{"formula": "BiSBr", "sg": "P21/m", "case": "sheet, 3 layers", "xc": "HSE06+D3", "calculated VBM–CBM gap [eV]": 2.23, "experiment": "bulk BiSBr (SbSI type, Pnma): band gap 1.88 eV"}
{"formula": "La2AsTe", "sg": "Pmmn", "xc": "LDA", "calculated VBM–CBM gap [eV]": 0.00}